DFT results

CoGaSn [Ima2] / DFT-r2SCAN / ΔH_f 0.02 eV/atom
orthorhombic Hf2TaNbGe2(001) surface [Immm], slab thickness = 7.3 Å / N12 / electronic density of states near the Fermi level (within about 0.2 eV) 0.623 states/eV per atom
orthorhombic CuSn2 [Pnma] / DFT-PBEsol / ΔH_f -0.02 eV/atom
MgNiP [P63/mmc], B substituting for P, 1 in 8 / TPSS (remark: doubtful: it includes the strain energy of another functional's geometry) / substitutional energy 1.90 eV
triclinic Ga5Al3P5As3 [P1], neutral gallium vacancy (site 2 of 5), supercell size: 32 atoms / DFT (LDA) (remark: doubtful: the moment doesn't fit the electron count, so bands are partly filled on this k-mesh) / M_tot per cell 0.666 μ_B / maximum local spin moment 0.173 μ_B
trigonal HgZn3S2Se2 [P3m1], neutral mercury vacancy (next to 4 Se), supercell size: 48 atoms, reference: pure elements / PET-OMat-S (machine-learned potential) / formation energy 0.91 eV
kesterite Cu2ZnGeS4 [I-4], In substituting for Zn, 1 in 4 / DFT-r2SCAN / unit cell dimension a 5.358 Å / c 10.62 Å / average distance from the impurity site to the 4 nearest atoms 2.475 Å / per-atom volume change ΔV/V_0 2.934 %
Sc6IrO12 [R-3] / DFT-r2SCAN / atomic volume 11.3 Å3/atom
orthorhombic AgInSe2(100) surface, slab thickness = 3.7 Å / rMS-RPBEl (remark: doubtful: it includes the strain energy of another functional's geometry) / surface energy per unit area 0.15 J m⁻²
chalcopyrite CuBSe2 [I-42d], germanium replacing copper, substituted fraction x = 1/10 / r2SCAN+D3(BJ)-ATM / substitutional energy 3.38 eV
tetragonal RbLi2F3(100) surface [I4/mmm], slab thickness = 9.6 Å / DFT-r2SCAN / IP 7.17 eV
hexagonal Mg2Al3B10 [P6/mmm], gallium replacing aluminum (site 1 of 2), 16.7% Ga-doped / HLE17 / electronic density of states near the Fermi level (within about 0.4 eV) 0.108 states/eV per atom
cubic Cu7Si [Fm-3m], arsenic replacing silicon, substituted fraction x = 1/4 / PET-OMAD-S (machine-learned potential) / substitutional energy 0.72 eV
monoclinic Hg2MgCd5Te8 [Pm] / DFT-PBEsol / alloy formation enthalpy from the R3m parent compounds HgCd3Te4 and HgMg3Te4 0.825 meV/atom
monoclinic ZrSnS4 [Cm] / r2SCAN+D3(BJ) / atomic volume 23.2 Å3/atom
orthorhombic VCo2NiSi5(100) surface [Imm2], slab thickness = 5.6 Å / DFT (LDA) / calculated bandgap energy 0.00 eV